Computed values

Q: What does LAK on r2SCAN geometries give for an O atom (bonded to 1 In, 1 Ga and 1 Zn; 3.74 Å from the defect) at interstitial H (charge +1; as a hydroxyl; nearest metals Zn at 2.6 Å, In at 2.6 Å, In at 2.7 Å, Zn at 2.9 Å and Zn at 3.1 Å) in a-InGaZnO4 (low density, 5.24 g/cc) (remark: such values missed their lab check; a learned potential made the glass)?
A: The ¹⁷O C_Q is 5.16 MHz.